We ran r²SCAN on a Ga atom (bonded to 4 O; 2.75 Å from the defect) at an O vacancy holding one H (charge +1; as H on metal; the missing O was bonded to 1 In and 3 Ga; nearest metals Ga at 1.8 Å, In at 2.0 Å, Ga at 2.5 Å, Ga at 2.7 Å and Ga at 3.0 Å) in amorphous In-Ga oxide (In:Ga = 1:1) (remark: such values missed their lab check; a learned potential made the glass) and found that its C_Q (e²qQ/h) of ⁷¹Ga is -17.3 MHz and its quadrupolar asymmetry is 0.74. When an O atom (bonded to 1 In, 1 Ga and 1 Zn; 2.84 Å from the defect) at an O vacancy (charge 0; the missing O was bonded to 3 In and 1 Ga; nearest metals In at 1.5 Å, Ga at 1.8 Å, In at 2.6 Å, In at 2.7 Å and Ga at 3.2 Å) in amorphous InGaZnO4 of low density (5.53 g/cm³) is calculated with r²SCAN (remark: such values missed their lab check; a learned potential made the glass; includes a lasting rearrangement of the glass), the ¹⁷O quadrupole coupling C_Q (eQV_zz/h) is 4.91 MHz and the quadrupolar asymmetry is 0.62. We ran transition-state theory on r2SCAN+rVV10 on the etch step (*Si)2(*SiH)SiF + HF(g) → (*Si)2SiF2 + *SiH2 (HF breaking the Si-Si dimer bond; doped with P; P in place of a subsurface Si, two bonds from the site) on (2×1)-reconstructed Si(100) surface with each dimer atom capped by a single H (lateral cell size: 1.18 nm²) (remark: this method missed its lab check on barriers; a state is metallic, and so sensitive to the k-mesh; for very heavy doping, and the dopant's effect is uncertain by about 0.1 eV) and found that its common logarithm of the rate in s⁻¹ per empty site for crossing the barrier from the gas at 1 Torr and 25 °C is -14.3, its common logarithm of the rate in s⁻¹ per empty site for crossing the barrier from the gas at 1 Torr and 250 °C is -6.8, its common logarithm of the rate in s⁻¹ per empty site for crossing the barrier from the gas at 1 Torr and 600 °C is -2.7, its log₁₀[k(25 °C)/s⁻¹] for reaction from the adsorbed complex is -10.9, its log₁₀[k(250 °C)/s⁻¹] for reaction from the adsorbed complex is -0.9 and its log₁₀[k(600 °C)/s⁻¹] for reaction from the adsorbed complex is 4.4. We ran GGA-PBEsol on N atoms randomly occupying interstitial sites in cubic iridium (space group Fm-3m, no. 225) (c = 12.0/100 per lattice site) and found that its mass density is 21.1 g/cc and its ΔV/V_0 vs. the defect-free crystal with equal site count (uncertainty ≥ 0.5 percentage points) is 8.5 %.